compound & case & theory & remark & result \\
\hline
(001) face of silicon (2×1 structure, rest of the surface covered with H) & band of the symmetric B-H stretch of BH2 bonded to two Si (one mode per cell) at the reacting site after the step BH3(g) → BH2* + H* (at neighbouring atoms of two dimers in one row (bare Si and bare Si)), A$_{cell}$ = 2.4 nm² & r2SCAN+rVV10 & not checked against measurements; the product may have lower forms & IR intensity per cell from the dynamic dipole normal to the surface 5.3 km/mol \\
amorphous InGaZnO$_4$ slab bearing 6.9 OH per square nanometer of surface & band of the O-H stretch of OH bonded to Ga and Mo (one mode per cell) at the reacting site after the step O-H* + MoO2Cl2 → O-MoO2Cl* + HCl, A$_{cell}$ = 1.2 nm² & r2SCAN+rVV10 & not checked against measurements; one small patch, and a learned potential made the glass; the product may have lower forms & IR intensity per cell from the dynamic dipole normal to the surface 8.9 km/mol \\
α-cristobalite SiO$_2$(101) surface with 4.9 single silanol groups per nm² & band of the Si-O stretch of OH bonded to Si (one mode per cell) at the reacting site after the step O-SiMe3* + InMe3 → O-InMe2* + SiMe4 (earlier: SiMe3(NMe2) binds at O-H and loses NMe2 as HNMe2), A$_{cell}$ = 1.6 nm² & rev-vdW-DF2 & not checked against measurements; the product may have lower forms & IR intensity per cell from the dynamic dipole normal to the surface 34 km/mol \\
pristine m-ZrO$_2$($\bar{1}$11) surface & band of the symmetric C-H stretch of CH3 bonded to N (one mode per cell) at the reacting site after the step SiMe3(NMe2) → SiMe3* + NMe2*, A$_{cell}$ = 1.3 nm² & DFT-PBEsol & not checked against measurements; the product may have lower forms & IR intensity per cell from the dynamic dipole normal to the surface 23 km/mol \\
pristine Mo(110) slab & band of the symmetric Mo-N stretch of NH bonded to three Mo (one mode per cell) at the reacting site after the step NH2* → NH* + H* (earlier: NH2 is adsorbed alone), A$_{cell}$ = 1.1 nm² & rev-vdW-DF2 & not checked against measurements; the product may have lower forms & IR intensity per cell from the dynamic dipole normal to the surface 0.7 km/mol \\
pristine Ru(0001) slab & band of the wag of CH2 bonded to C and three Ru (one mode per cell) at the reacting site after the step ZnEt2 → ZnEt* + Et*, A$_{cell}$ = 1.0 nm² & r2SCAN+rVV10 & not checked against measurements; the product may have lower forms & IR intensity per cell from the dynamic dipole normal to the surface 0.4 km/mol \\
adsorbate-free β-Si$_3$N$_4$(0001) surface & band of the antisymmetric C-H stretch of CH3 bonded to N (the 3rd highest in wavenumber of 3 such; one mode per cell) at the reacting site after the step SiMe3(NMe2) → SiMe3* + NMe2*, A$_{cell}$ = 1.5 nm² & DFT-PBEsol & not checked against measurements; the product may have lower forms & IR intensity per cell from the dynamic dipole normal to the surface 4.4 km/mol \\
clean Si$_{0.5}$Ge$_{0.5}$(001)-2×1 & band of the symmetric C-H stretch of CH3 bonded to Si (one mode per cell) at the reacting site after the step SiH3CH3(g) → SiH2CH3* + H* (at the two atoms of one dimer (bare Si and bare Si)), A$_{cell}$ = 2.5 nm² & DFT-PBEsol & not checked against measurements; the product may have lower forms; rough, from few k-points & IR band intensity per simulation cell (sum over both field directions parallel to the surface) 3.8 km/mol \\
hydroxylated α-Al$_2$O$_3$(0001) (15.3 bridging OH/nm²) & band of the bend of OH bonded to two Al (the higher in wavenumber of 2 such; 2 modes per cell) at the reacting site before the step O-SiMe3* + TiCl4 → O-TiCl3* + SiMe3Cl (earlier: SiMe3(NMe2) binds at O-H and loses NMe2 as HNMe2), A$_{cell}$ = 1.4 nm² & DFT-PBEsol & not checked against measurements & IR intensity per cell from the dynamic dipole normal to the surface 100 km/mol \\
hydroxylated ($\bar{1}$11) surface of monoclinic HfO$_2$ with 2.3 terminal OH/nm² and 2.3 bridging OH/nm² & band of the torsion of OH bonded to Hf (mixed with the Hf-O stretch of OH bonded to Hf; one mode per cell) at the reacting site before the step OH* + MeSO3H → O3SMe* + H2O, A$_{cell}$ = 1.3 nm² & r2SCAN+rVV10 & not checked against measurements & IR intensity per cell from the dynamic dipole normal to the surface 61 km/mol \\
AlN(10-10), with one OH on each top Al and one H on each top N & band of the symmetric C-H stretch of CH3 bonded to Si (3 modes per cell) at the reacting site after the step O-H* + SiMe3(NMe2) → O-SiMe3* + HNMe2, 0.9 nm² cell & r2SCAN+rVV10 & not checked against measurements; the product may have lower forms & IR intensity per cell from the dynamic dipole normal to the surface 1.4 km/mol \\